Computed values

r2SCAN meta-GGA predicts that PdK2Cl6 [Fm-3m, No. 225] has a conduction-band effective mass of 0.74 mₑ.

MACE-MPA-0 (machine-learned potential) gives NbZrHfN3 [I4mm, No. 107] (biaxially strained by +2% in the (110) plane) a strain energy per atom of 14.95 meV atom⁻¹ and a mean biaxial stress (tension positive) of 9.774 GPa.

r2SCAN meta-GGA predicts that SnSi3Ge4 [P-4m2] (-1.6% uniaxial strain along [001]) has a conduction-band effective mass of 0.28 mₑ.

DFT (PBEsol) predicts that zinc-blende CdTe [F-43m] (+1% biaxial strain in the (110) plane) has a strain energy per atom of 1.219 meV atom⁻¹ and a mean biaxial stress (tension positive) of 0.660 GPa.

Stillinger-Weber (force field) gives ordered CdS0.25Se0.25Te0.5 [Pm, No. 6] (biaxially strained by +3% in the (001) plane) a lowest zone-center optical phonon frequency (negative if imaginary) of 54.13 cm-1.

PET-OMat-S (machine-learned potential) predicts that GeSi9 [I-4] has a lowest zone-center optical phonon frequency (negative if imaginary) of 153.5 cm-1.

PET-OMat-S (machine-learned potential) predicts that Li2H2PCl [Pm, No. 6] has a V/N of 14.8 Å³ per atom.

WC predicts that a nanosheet of ordered MoS0.5Se1.5 (remark: doubtful) has an electron affinity χ of 4.05 eV.

DFT (PBE) predicts that GeSi3 [R3m] has a V/N of 21.3 Å³ per atom.

PET-OMat-S (machine-learned potential) predicts that PdNbSi2 [Pmma, No. 51] (remark: without LO-TO splitting) has an ω_max(Γ) of 392 cm-1.

PW91 gives CoRh [R-3m, No. 166] a net magnetic moment μ of 1.08 μ_B/atom.

DFT (PBE) gives LiCs2SbCl6 [P4/mmm, No. 123] a computed energy gap of 0.26 eV.

In experiments on FeRbF3 (phase not stated), the saturation moment per atom is 0.103 μB (1.46 K, weak spontaneous moment). RPBE gives perovskite FeRbF3 (remark: not the ground state) a net magnetic moment μ of 0.00 μ_B/atom.

DFT (PBEsol) gives Ca3TaCAs2 [P-6m2] an enthalpy of formation of -0.34 eV/atom.

DFT (PBEsol) gives TiSnSrBaO6 [Pmmm, No. 47] (uniaxially strained by +1% along [001]) a conduction-band effective mass of 0.40 mₑ.

SevenNet-0 (machine-learned potential) predicts that ordered Ga0.5Al0.5N [P3m1, No. 156] (biaxially strained by +1% in the (11-20) plane) has a lowest zone-center optical phonon frequency (negative if imaginary) of 178.2 cm-1.

DFT (PBEsol) gives a nanosheet of GaSe (biaxial strain ε∥ = -1%) a mean nearest-neighbour distance of 2.439 Å, a vertical distance between the top and bottom atoms of 4.819 Å, a shortest bond length from Ga to its first coordination sphere of 2.430 Å and a longest Ga–neighbour distance in the first coordination sphere of 2.448 Å.

MACE-MPA-0 (machine-learned potential) predicts that BaHfIr6Si4 [P6/mmm] has a V/N of 16.7 Å³ per atom.

DFT-LDA predicts that LiBiHf2O6 [Fm-3m] (remark: doubtful) has a conduction-band effective mass of 0.25 mₑ.

DFT (PBE) predicts that La3FeAl2O9 [P4/mmm] (+1.5% uniaxial strain along [001]) has a cell parameter a of 3.801 Å, a lattice parameter c of 11.70 Å, a ρ of 6.590 g/cc, a mean nearest-neighbour distance of 2.064 Å, a shortest bond length from O to its first coordination sphere of 1.900 Å and a longest O–neighbour distance in the first coordination sphere of 1.994 Å.

PET-OMat-S (machine-learned potential) gives Co2RuSi6 [Immm, No. 71] (remark: without LO-TO splitting) an ω_max(Γ) of 358 cm-1.

RPBE gives Y2GeSiO7 [Cm, No. 8] ([001] axis strained by -1.5%, remaining dimensions unchanged) a computed energy gap of 4.64 eV.

DFT (PBEsol) gives NiCoSi2 [P2_1, No. 4] (uniaxially strained by -3.6% along [100]) a longest Ni–neighbour distance in the first coordination sphere of 2.751 Å and a mean transverse normal strain of 1.211 %.

DFT (PBE) predicts that SiO2 [I4_1/amd, No. 141] ([100] axis strained by -2.4%, remaining dimensions unchanged) has a mean nearest-neighbour distance of 1.761 Å, a shortest bond length from Si to its first coordination sphere of 1.759 Å and a longest Si–neighbour distance in the first coordination sphere of 1.797 Å.

DFT (PBE) gives ordered Hf1.5Zr1.5N2O3 [Cm, No. 8] (uniaxially strained by +2% along [010]) (remark: doubtful) a mh* (harmonic average over directions) of 1.663 mₑ.

PET-MAD-S 1.6 (machine-learned potential) gives SnTiS4 [Imma, No. 74] a GH of 29.45 GPa and a VRH-averaged elastic modulus E of 72.95 GPa.

vdW-DF predicts that NiBaF4 [Cmc2_1, No. 36] (uniaxially strained by +1.5% along [100]) (remark: doubtful) has a conduction-band effective mass of 1.82 mₑ.

DFT-LDA gives a nanosheet of ordered GeSTe0.5Se0.5 (biaxial strain ε∥ = -0.8%) an electronic density of states near the Fermi level (within about 0.2 eV) of 0.323 states/eV per atom, a strain energy per atom of 1.895 meV atom⁻¹ and an average in-plane stress σ2D (+ tensile, − compressive) of -0.883 N/m.

r2SCAN meta-GGA gives NbMoN2 [P-3m1] (at 10 GPa) a computed energy gap of 0.00 eV.

DFT (PBE) gives CoFeCeP2 [I-4m2, No. 119] an enthalpy of formation of -1.01 eV/atom.

In experiments on unstrained C (diamond, Fd-3m), the density is 3515 kg/m³ (CVD diamond). DFT (PBE) gives C [Fd-3m] (+1% biaxial strain in the (001) plane) a ρ of 3.436 g/cc, a mean nearest-neighbour distance of 1.556 Å, a shortest bond length from C to its first coordination sphere of 1.556 Å, a longest C–neighbour distance in the first coordination sphere of 1.556 Å and an out-of-plane strain normal to (001) of -0.238 %.

RPBE predicts that Fe2CoPd [P4/mmm] (+1.6% uniaxial strain along [100], other dimensions held) has a net magnetic moment μ of 2.00 μ_B/atom.